[GW (G0W0 from r2SCAN)] Ga8S8TeSe3 (space group Pmm2): calculated bandgap energy = 3.7 eV
[HISS] Rh3Cu7 (space group C2/m), (110) facet, 14.1 Å thick: calculated bandgap energy = 0.0 eV
[HSE06] GaGe2Bi, (110) film, about 8 Å thick, with Sn for the outermost Bi: calculated bandgap energy = 0.0 eV
[r2SCAN] Cu2ZnGa2Se5 (space group Cm): calculated bandgap energy = 0.2 eV
[GW (G0W0 from r2SCAN)] Ca5MgS6 (space group C2/m): calculated bandgap energy = 4.4 eV
[HSE06] PdPtGe (space group P63mc): calculated bandgap energy = 0.0 eV
[HSE06] AgInSe2 (space group Fdd2): calculated bandgap energy = 1.0 eV [lab value: AgInSe2 (chalcopyrite, I-42d): band gap = 1.2 eV (direct)]
[HSE12s+SOC] ordered Ga0.2Al0.8P0.2As0.8 (space group Imm2), (100) facet, 8.0 Å thick: calculated bandgap energy = 1.8 eV